First-principles data

Crystal; Space group; Theory; γ_surf [J/m^2]
η-Sn4Au (1 1 1) surface; Ccce; r²SCAN; 0.4